Simulation summary

Calculations on monoclinic BaGeS3 (P2_1/c, monoclinic) with r2SCAN+rVV10 yield an energy above hull (E_hull) of 37 meV/atom, an atomisation energy per atom of 4.42 eV/atom and a crystallographic density Dx of 4.09 g/cm3. In the lab, BaGeS3 (orthorhombic) shows a density of 3.8 g/cm³.
Calculations on cubic rubidium monosilicide (P-43n, cubic) with r2SCAN meta-GGA yield a formation enthalpy of -0.13 eV/atom.
Calculations on monoclinic Sc8Fe2Au (C2/m, monoclinic) with r2SCAN meta-GGA yield a calculated energy gap of 0.00 eV.
With r2SCAN+rVV10 shifted to the HSE06 gap, we obtain for monoclinic AuInSe2 (C2, monoclinic) a calculated onset energy in excess of the band gap Eg of 0.21 eV, a direct absorption onset at α = 10 μm⁻¹ of 2.71 eV, an optical absorption coefficient for vertical transitions at a wavelength of 589 nm of 0.00 per μm and a theoretical maximum power conversion efficiency of a 0.5 μm thick solar cell from direct absorption of 12.0 %.
Calculations on Pd12AgSn3 (P4/mmm) with r2SCAN meta-GGA yield a DOS at the Fermi level of 0.69 per eV per atom.
With r2SCAN+U, we obtain for Cs3NaPu2Cl9 (P-3m1) a 5p orbital population per Cs atom (occupied states) of 6.0, an occupied Cs 5p band center relative to the Fermi level of -10.37 eV, a 6d orbital population per Pu atom (occupied states) of 1.3, an occupied Pu 6d band center relative to the Fermi level of -5.76 eV, a 5f orbital population per Pu atom (occupied states) of 5.6 and an occupied Pu 5f band center relative to the Fermi level of -1.45 eV.
Calculations on tetragonal Mg3Au2 (I4/mmm, tetragonal) with r2SCAN meta-GGA yield a formation enthalpy of -0.51 eV/atom.
With r2SCAN meta-GGA, we obtain for Pd13In5 (C2/m) a formation enthalpy of -0.51 eV/atom.
Calculations on triclinic C12H11Cl3N3Ru (P-1, triclinic) with r2SCAN+rVV10 yield an energy above hull (E_hull) of 242 meV/atom, an atomisation energy per atom of 4.93 eV/atom and a crystallographic density Dx of 1.96 g/cm3.
Calculations on monoclinic AgCr5S8 (P2_1/m, monoclinic) with r2SCAN meta-GGA yield a 4d orbital population per Ag atom (occupied states) of 9.8, a mean energy of the filled silver 4d states measured from the valence band edge of -3.14 eV, a 3d orbital population per Cr atom (occupied states) of 4.7, a mean energy of the filled chromium 3d states measured from the valence band edge of -2.36 eV, a 3p orbital population per S atom (occupied states) of 4.7 and a mean energy of the filled sulfur 3p states measured from the valence band edge of -3.20 eV.
Calculations on tetragonal SrPdZnSb2 (P4/nmm, tetragonal) with r2SCAN meta-GGA yield a bulk modulus of 66 GPa.
Calculations on tetragonal protactinium(IV) bromide (I4_1/amd, tetragonal) with r2SCAN+rVV10 yield a formation enthalpy of -1.68 eV/atom. As measured, it has a formation enthalpy of -824 kJ/mol (298 K).
With r2SCAN+rVV10, we obtain for monoclinic BaAuVTe3 (P2_1/m, monoclinic) a ⟨V_Bader⟩(Ba) of 27.8 Å^3, a ⟨V_Bader⟩(Au) of 22.9 Å^3, a ⟨V_Bader⟩(V) of 13.0 Å^3 and a ⟨V_Bader⟩(Te) of 37.9 Å^3.
Calculations on monoclinic Sr2GaSbP (P2_1/m, monoclinic) with r2SCAN+rVV10 yield a D(EF) with spin-orbit interaction of 0.44 per eV per atom.
With r2SCAN meta-GGA, we obtain for orthorhombic CaRu2GeC (Cmcm, orthorhombic) a 11 component of the elastic stiffness tensor in Voigt notation of 177 GPa, a 12 component of the elastic stiffness tensor in Voigt notation of 120 GPa, a 13 component of the elastic stiffness tensor in Voigt notation of 126 GPa, a 22 component of the elastic stiffness tensor in Voigt notation of 297 GPa, a 23 component of the elastic stiffness tensor in Voigt notation of 105 GPa and a 33 component of the elastic stiffness tensor in Voigt notation of 250 GPa.
With r2SCAN+U, we obtain for Ca2Mn2O7 (P-1) a hydrostatic pressure coefficient of the energy gap of -9.6 meV/GPa, a calculated hydrostatic deformation potential of the gap (dE_g/dlnV) of 0.69 eV, a calculated volume deformation potential of the minimum direct band gap of 1.01 eV, a slope of ln(magnetic moment) vs. ln(volume) of 0.16 and a bulk modulus (K) of 72.0 GPa.
With r2SCAN meta-GGA, we obtain for Zr5Ga2Si2 (Cmce) (remark: elastically unstable) a 44 component of the elastic stiffness tensor in Voigt notation of 63.2 GPa, a 55 component of the elastic stiffness tensor in Voigt notation of 57.6 GPa and a 66 component of the elastic stiffness tensor in Voigt notation of -65.5 GPa.
With r2SCAN meta-GGA, we obtain for monoclinic Ca2Pt6As (C2/m, monoclinic) a color coordinate L* of 79, a CIE a* of 4, a colour coordinate b* of 4 and a chroma (C*ab) of 5.
With r2SCAN meta-GGA, we obtain for monoclinic Pd2Pt12B5 (C2/m, monoclinic) an electric field gradient (EFG) Vzz at palladium nuclei of -3.00 ×10²¹ V/m², an asymmetry parameter of the electric field gradient at Pd of 0.87, a Pd NQCC (absolute value) of 47.9 MHz and a highest nuclear quadrupole resonance frequency of palladium of 12.9 MHz.
Calculations on Mg2Pd5As (Pbam) with r2SCAN meta-GGA yield an unscreened free-carrier plasma energy ħω_p of 3.51 eV, a minimum principal-axis bare plasma energy ħω_p,min of 3.03 eV, a plasmonic figure of merit −ε′/ε″ at 633 nm of 0.26, a solar energy absorption of an opaque layer of 38 %, a visible light transmission (VLT) through a 10 nm film of 22 % and a hyperbolic window width of 0.00 eV.
Calculations on monoclinic CeAg2Br8 (C2/m, monoclinic) with r2SCAN+SOC yield a r2SCAN Eg w/ SOC of 0.77 eV.
Calculations on Y2MoO5 (Pnma) with HSE06 hybrid DFT yield a calculated energy gap of 2.29 eV.
Calculations on orthorhombic TlY2CuSe4 (Cmcm, orthorhombic) with r2SCAN+rVV10 yield a 4p orbital population per Se atom (occupied states) of 4.7 and a mean energy of the filled selenium 4p states measured from the valence band edge of -2.95 eV.
With r2SCAN meta-GGA, we obtain for monoclinic TaCoP (P2_1/m, monoclinic) a volume magnetization μ0M of 0.038 T and a spin polarization at the Fermi level of 5 %.
Calculations on orthorhombic CaMgAuAl (Amm2, orthorhombic) with r2SCAN meta-GGA yield a ⟨V_Bader⟩(Ca) of 15.0 Å^3, a ⟨V_Bader⟩(Mg) of 9.3 Å^3, a ⟨V_Bader⟩(Au) of 41.9 Å^3 and a ⟨V_Bader⟩(Al) of 21.3 Å^3.
Calculations on orthorhombic MgSn (Amm2, orthorhombic) with r2SCAN meta-GGA yield an ε″ (interband, 3 eV) of 11 and an ε″ (interband, 5 eV) of 2.2.
With r2SCAN+U, we obtain for tetragonal CaMg6VO8 (P4/mmm, tetragonal) a conduction-band effective mass parallel to the ab plane of 0.38 mₑ and an electron effective mass me* along the c direction of 0.36 mₑ.
Calculations on CaCoSi2O6 (C2/c) with r2SCAN+U yield an electric field gradient (EFG) Vzz at calcium nuclei of 4.04 ×10²¹ V/m², an asymmetry parameter of the electric field gradient at Ca of 0.80, a Ca NQCC (absolute value) of 3.98 MHz, a highest nuclear quadrupole resonance frequency of calcium of 0.795 MHz, an electric field gradient (EFG) Vzz at cobalt nuclei of 10.2 ×10²¹ V/m² and an asymmetry parameter of the electric field gradient at Co of 0.33.
With r2SCAN meta-GGA, we obtain for orthorhombic Mg2NiPdAs2 (Ibam, orthorhombic) an ε″ (interband, 0.5 eV) of 51, an ε″ (interband, 0.75 eV) of 34, an ε″ (interband, 1 eV) of 21, an ε″ (interband, 1.25 eV) of 14, an ε″ (interband, 1.5 eV) of 6.4 and an ε″ (interband, 2 eV) of 4.0.
Calculations on monoclinic KLiLa2Br8 (P2/m, monoclinic) with r2SCAN+rVV10 shifted to the HSE06 gap yield a n(589 nm) at 36° from the a axis of 1.80, an index of refraction for b-polarized light (589 nm) of 1.86 and an index of refraction at 589 nm for light polarized 40° from the c-axis of 1.89.
With r2SCAN meta-GGA, we obtain for tetragonal RhIr5 (P4/mmm, tetragonal) a ⟨V_Bader⟩(Rh) of 13.2 Å^3 and a ⟨V_Bader⟩(Ir) of 14.3 Å^3.
With r2SCAN meta-GGA, we obtain for CrNi12Si3 (P4/mmm) a closest Ni–Ni contact distance of 2.44 Å, a dNN(Ni–Si) of 2.45 Å and a dNN(Cr–Ni) of 2.46 Å.